Simulation summary

[r2SCAN+rVV10] BaHgS2(210) (space group Pa-3): surface energy = 0.6 J/m²
[DFT (r2SCAN)] HfNbBC(131) (space group Cmcm): surface energy = 2.8 J/m²